Formula	System	Theory	Entering group–reaction centre–leaving group bond angle [°]
intermediate in the aqueous cleavage of the Zn-O bond of Zn(OH)(H2O)2-OGa(OH)2(H2O) (a cluster model of an oxide of In, Ga, Zn or Sn, such as IGZO or ITO) by HF	3 further explicit waters, etchant at 1 mol/L, a path on which the metal first binds the new group; at this point: with the bond whole and a new group other than water on the metal	B3LYP-D4/C-PCM	94